1. TiN(111) + 1 ML O (next-layer N sites) + 1/3 ML H (on O), reaction C5H13O2Si* + H2O → C5H14O3Si + H* at a full inhibitor layer of trimethoxy(propyl)silane (bound by Si(nPr)(OMe)3 + H* → SiC5H13O2* + CH4O; 1.8 per nm²), cell footprint 1.62 nm²: r²SCAN+rVV10 (remark: this method missed its lab check on layers' densities and losses; other bonds change too) energy barrier with respect to the adsorbed state 2.61 eV, ΔE‡ relative to the separated reactants 1.92 eV, adsorbed-product state energy with respect to the isolated reactants -0.12 eV, ΔE_rxn (separated reactants → separated products) 1.25 eV, energy of desorption of the volatile product 1.37 eV
2. amorphous HfO2 surface with an OH density of 6.7 nm⁻², reaction OctSH → C8H17S* + H* (by S-H scission; OctSH = 1-octanethiol), cell footprint 2.39 nm²: HSE06-D3(BJ)//r²SCAN+rVV10 (remark: r2SCAN+rVV10 missed its lab check on barriers; one patch of a glass that a learned potential made) energy barrier with respect to the adsorbed state 0.39 eV, ΔE‡ relative to the separated reactants -1.37 eV
3. amorphous WO3 with 4.1 OH/nm² (model of the native oxide on W), reaction C5H13O3Si* + H* → C5H14O3Si at a full inhibitor layer of trimethoxy(propyl)silane (bound by Si(nPr)(OMe)3 + H* → SiC5H13O2* + CH4O; 2.0 per nm²), cell footprint 1.46 nm²: r²SCAN+rVV10 (remark: this method missed its lab check on layers' densities and losses; one patch of a glass that a learned potential made; the reference surface relaxed to a lower form) barrier height 2.00 eV, reaction energy ΔE, products in the adsorbed state 0.68 eV
4. α-cristobalite SiO2(101) with 4.9 Si-H per nm², reaction HfCp(NMe2)3 → Hf(C5H5)(NMe2)2* + NMe2* (opening one of the surface's Si-O bonds; HfCp(NMe2)3 = (cyclopentadienyl)tris(dimethylamido)hafnium), 1.63 nm² cell: optB88-vdW//r²SCAN+rVV10 (remark: r2SCAN+rVV10 missed its lab check on barriers; a lower path may exist) energy barrier with respect to the adsorbed state 2.77 eV, ΔE‡ relative to the separated reactants 1.93 eV
5. hydroxylated monoclinic ZrO2(-111), with 4.5 bridging OH per nm², carrying the product of O-H* + Ru(cymene)(chd) → O-Ru(cymene)(chd·H)*, reaction Ru(cymene)(chd·H)* + H2 → RuH(cymene)* + chd·H2, cell footprint 1.33 nm²: ωB97M-V//r²SCAN+rVV10 (remark: not checked against measurements; a lower path may exist) energy barrier with respect to the adsorbed state 1.06 eV, ΔE‡ relative to the separated reactants 0.90 eV
6. amorphous Si3N4 with 4.3 NH2 and 4.3 NH per nm², carrying the product of N-H* + MoCp2H2 → N-MoH2(C5H5)* + CpH, reaction MoH2(C5H5)* + H2 → MoH3(C5H5)* + H* (with that H on an atom that held the fragment), cell footprint 1.16 nm²: ωB97M-V//r²SCAN+rVV10 (remark: not checked against measurements; includes a rearrangement of the surface; its edge-sharing tetrahedra may be unusually reactive; one patch of a glass that a learned potential made; the slab has a lower form) energy barrier with respect to the adsorbed state 0.78 eV
7. bare Cu(100), reaction MoCl5 → MoCl5* (between the inhibitors) at a full inhibitor layer of butanethiol (bound by BuSH → C4H9S* + ½ H2; 5.9 per nm²), less one molecule per cell,, 1.01 nm² cell: optB88-vdW//r²SCAN+rVV10 (remark: not checked against measurements; the adsorbed precursor is ionized, so this holds only at about one per cell; the inhibitors move aside, over an unknown barrier; the reference layer relaxed to a lower form; the top may be a constrained point on the way into the layer) energy barrier with respect to the adsorbed state 0.44 eV
8. clean Co(0001), reaction RuCpEt(CO)2 → Ru(C5H5)Et(CO)* + CO* (RuCpEt(CO)2 = dicarbonyl(cyclopentadienyl)(ethyl)ruthenium), cell footprint 0.84 nm²: rev-vdW-DF2//r²SCAN+rVV10 (remark: r2SCAN+rVV10 missed its lab check on barriers) energy barrier with respect to the adsorbed state 0.15 eV, ΔE‡ relative to the separated reactants -1.84 eV
9. Si0.5Ge0.5(100)-(2×1):H (1 H per dimer atom), reaction Ge-H* + SiH3Cl → Ge-SiH3* + HCl, cell footprint 1.22 nm²: HSE06-D3(BJ)//r²SCAN+rVV10 (remark: r2SCAN+rVV10 missed its lab check on barriers; one random arrangement of the alloy) energy barrier with respect to the adsorbed state 1.75 eV, ΔE‡ relative to the separated reactants 1.35 eV
10. clean W(110), reaction C6H9* + H2O → BuCCH + OH* at a full inhibitor layer of 1-hexyne (bound by BuCCH → C6H9* + ½ H2; 5.4 per nm²), cell footprint 1.48 nm²: RPBE//r²SCAN+rVV10 (remark: r2SCAN+rVV10 missed its lab check on layers' densities and losses) energy barrier with respect to the adsorbed state 0.63 eV, ΔE‡ relative to the separated reactants 0.91 eV, adsorbed-product state energy with respect to the isolated reactants -0.57 eV, ΔE_rxn (separated reactants → separated products) 1.18 eV, energy of desorption of the volatile product 1.75 eV
11. amorphous Al2O3 with 7.2 OH nm⁻² after the reaction O-H* + MoOF4 → O-MoOF3* + HF, reaction MoOF3* + H2 → MoHOF2* + HF, cell footprint 1.11 nm²: r²SCAN+rVV10 (remark: not checked against measurements; a lower path may exist; one patch of a glass that a learned potential made; the slab has a lower form) energy barrier with respect to the adsorbed state 1.36 eV, ΔE‡ relative to the separated reactants 1.25 eV
12. Ge(100)-(2×1), with one H on each dimer atom, reaction Ge-H* + PH2(tBu) → Ge-PH(tBu)* + H2 (PH2(tBu) = (tert-butyl)phosphine), 1.28 nm² cell: ωB97M-V//r²SCAN+rVV10 (remark: r2SCAN+rVV10 missed its lab check on barriers) energy barrier with respect to the adsorbed state 2.44 eV, ΔE‡ relative to the separated reactants 1.99 eV